1. CsPt (P4/mmm), no spin: GGA-PBE E_form 0.49 eV per atom
2. tetragonal NaMg5O5F (P4/mmm, no. 123): r²SCAN E_form -2.91 eV per atom
3. tetragonal ReRh2Ir (I4/mmm, no. 139): r²SCAN E_form -0.06 eV per atom
4. trigonal Rb3BaH5 (P-3m1, no. 164): r²SCAN E_form -0.37 eV per atom
5. LiRhO2 (I41/amd): r2SCAN+rVV10 E_form -1.36 eV per atom
6. HfBe2 (P6/mmm): r²SCAN E_form -0.20 eV per atom
7. orthorhombic Ca2Ge (Pnma, no. 62): r²SCAN E_form -0.72 eV per atom
8. trigonal SiB3CP3 (P3m1, no. 156): r²SCAN E_form -0.37 eV per atom
9. BaP (Fm-3m): r2SCAN+rVV10 E_form -0.80 eV per atom
10. cubic NiPtAl2 (Fm-3m, no. 225): GGA-PBE E_form -0.81 eV per atom
11. cubic ScPd2Pb (Fm-3m, no. 225): r2SCAN+rVV10 E_form -0.71 eV per atom
12. cubic perovskite AgZnF3: r2SCAN+rVV10 E_form -2.01 eV per atom